Computed values

Compound, Functional, Remark, Thermal conductivity at 300 K from Allen-Feldman theory [W/mK], Thermal diffusivity α at 300 K [mm²/s]
non-crystalline Ge16As44P7Se33, r2SCAN+rVV10, a learned potential made the glass; this method failed its lab check; its conductivities tend to be low, 0.163, 0.114
non-crystalline B59N30H11 (1.821 g/cc), r2SCAN+rVV10, a learned potential made the glass; this method failed its lab check; its conductivities tend to be low, 1.10, 0.603